First-principles data

Compound  Space group  System  Method  Remark  Result
clean (-111) face of HfO2 in the monoclinic phase  -  surface O atom (bonded to 2 Hf, and to Ti of the adsorbate; level with the adsorbate-free surface's top heavy atom) beside reacted TiI4 (split into I3Ti (on Hf and O) and I (on Hf)), adsorbate coverage of 0.76 per nm²  r2SCAN on r2SCAN+rVV10 geometries  other products may be lower  ground-state partial charge on O from Bader analysis -1.26 e; final-state Bader charge of O, including the core-hole charge -0.81 e
Si–N bond-breaking reaction between HF and SiF3-NHSiF3 (silicon nitride in the cluster approximation) under aqueous conditions  -  plus 3 explicit H2O, etchant conc. 1 M, proceeding associatively  LC-ωPBE-D3(BJ)/SMD//B3LYP-D4  this method missed its lab check  free-energy change at 25 °C on going from the separated reactants to the fourth transition state (in which Si–N breaks and H is transferred) -17.2 kJ/mol; ΔG of the product complex vs. separated reactants (25 °C) -35.3 kJ/mol
monoclinic ZrO2  P21/c  Al on Zr's site next to Sr on Zr's site, charge -3, atom: O with 1 Al at 1.81 Å, 1 Zr at 2.02 Å and 1 Sr at 2.39 Å, 1.8 Å from the defect  HSE06 ΔSCF on r2SCAN geometries  such values missed their lab check  O 1s BE shift referenced to the same crystallographic site in the pristine host -1.33 eV; O 1s core-level binding energy shift relative to the average over O sites in the perfect crystal -1.58 eV
c-BN  -  pair made of hydrogen at an interstitial site and a silicon atom occupying a boron lattice site (H_i–Si_B), charge +1, spin 1/2, about C3v symmetry, nucleus: N with 4 B at 1.53 to 1.57 Å, 3.13 Å from the atom with the most spin, mean of 3 alike  HSE06  this charge is never the stable one  isotropic part of the nitrogen-14 hyperfine tensor 5.88 MHz; ¹⁴N anisotropic hyperfine constant b (A∥ = a + 2b) 0.61 MHz; ¹⁴N NQCC -0.16 MHz; asymmetry parameter of the electric-field-gradient (EFG) tensor 0.46; Voronoi spin population of the atom 0.010 electrons; net s-electron spin within the atom's projector augmented-wave sphere 0.002 electrons
amorphous Ga-Zn-O with Ga:Zn = 1:2  -  O atom (bonded to 1 Ga and 2 Zn; 3.15 Å from the defect) at an O vacancy with one H 3.9 Å away (charge -1; as H on metal; the missing O was bonded to 1 Ga and 3 Zn; the metals nearest to the vacant site are Zn at 1.5 Å, Zn at 1.6 Å, Zn at 1.8 Å, Zn at 2.0 Å and Zn at 3.3 Å)  r2SCAN  such values missed their lab check; a learned potential made the glass; metals trap two of the electrons, and in HSE06 such forms are almost never as stable as charge +1; the sign means little, as η is near 1  ¹⁷O quadrupole coupling C_Q (eQV_zz/h) -4.24 MHz; EFG tensor asymmetry 0.97
amorphous phase of In-Ga-Zn-O with 2:3:1 cation stoichiometry  -  O atom (bonded to 3 In and 1 Zn; to 3 In without the defect; 3.51 Å from the defect) at an O vacancy holding one H (charge +1; as H on metal; the missing O was bonded to 2 In and 2 Ga; nearest metals In at 2.1 Å, Ga at 2.2 Å, Ga at 2.4 Å, In at 2.5 Å and Zn at 2.9 Å)  r2SCAN  such values missed their lab check; a learned potential made the glass  ¹⁷O quadrupole coupling C_Q (eQV_zz/h) 4.77 MHz; EFG tensor asymmetry 0.51
MgZnO2(Pmc21):Ga_Mg 6.25%, 1.3×10²¹ cm⁻³  -  ordered alloy, periodically repeated neutral dopants, lattice constants fixed at the undoped r2SCAN values, no SOC  TASK on r2SCAN geometries  not checked against measurements  scattering potential of the dopant for conduction electrons (product of cell volume and r.m.s. matrix element, wave vector change 0.74 Å⁻¹, 1.26 eV from the band edge) 100 eV Å³
V_O near the Al2O3/GaAs(001) interface (Ga-terminated GaAs)  -  0.1 Å into the amorphous Al2O3 from interface 1, the upper cation-terminated (001) face of GaAs against Al2O3  r2SCAN  one site in one model; one charge is only metastable; the glass itself may hold the carrier; includes a wider rearrangement of the stack; a lower structure may be missing; the same calculation in HSE06 missed its lab check  (+2/+1) charge transition level above the VBM of GaAs 1.35 eV; (+2/0) charge transition level above the VBM of GaAs 1.10 eV